First-principles data

Calculations on the reaction Ru(EtCp)2 → C14H17Ru* + H* (by C-H scission; Ru(EtCp)2 = bis(ethylcyclopentadienyl)ruthenium) at a full inhibitor layer of (dimethylamino)dimethyl(3,3,3-trifluoropropyl)silane (bound by SiMe2(C2H4CF3)(NMe2) → SiC7H15NF3* + ½ H2; 1.9 per nm²), less one molecule per cell, on bare Ru(0001) (1.57 nm² cell) with r2SCAN+rVV10 (remark: an unconfirmed saddle) yield a d_TS(C–H), reacting atoms of 1.53 Å, a d_TS(H–Ru), reacting atoms of 1.74 Å and a d_TS(C–Ru), reacting atoms of 2.11 Å.

Calculations on the reaction Hf(NMe2)4 → C8H23HfN4* + H* (by C-H scission; Hf(NMe2)4 = tetrakis(dimethylamido)hafnium) at a full inhibitor layer of (tert-butyl)(dimethylamino)dimethylsilane (bound by SiMe2(tBu)(NMe2) → SiC8H20N* + ½ H2; 2.0 per nm²), less one molecule per cell, on clean W(110) (1.48 nm² supercell) with r2SCAN+rVV10 (remark: an unconfirmed saddle) yield a d_TS(C–H), reacting atoms of 1.38 Å, a d_TS(H–W), reacting atoms of 1.84 Å and a d_TS(C–W), reacting atoms of 2.45 Å.

Calculations on the reaction Ru(EtCp)2 → C14H17Ru* + H* (by C-H scission; Ru(EtCp)2 = bis(ethylcyclopentadienyl)ruthenium) at a full inhibitor layer of p-toluidine (bound by toluidine → C7H8N* + ½ H2; 4.0 per nm²) on bare Cu(111) (1.48 nm² cell) with r2SCAN+rVV10 yield a d_TS(C–H), reacting atoms of 1.84 Å, a d_TS(H–Cu), reacting atoms of 1.61 Å and a d_TS(C–Cu), reacting atoms of 2.23 Å.